Simulation summary

## amorphous InGaZnO4 generated with a cooling rate of 270 K/ps, O atom (bonded to 1 Ga and 2 Zn; 3.58 Å from the defect) at interstitial H (charge +1; as a hydroxyl; nearest metals Ga at 2.4 Å, In at 2.6 Å, In at 2.8 Å, Zn at 2.9 Å and Ga at 3.1 Å)
DFT-r2SCAN results
remark: such values missed their lab check; a learned potential made the glass
oxygen-17 quadrupolar coupling C_Q: -4.43 MHz
quadrupolar asymmetry: 0.88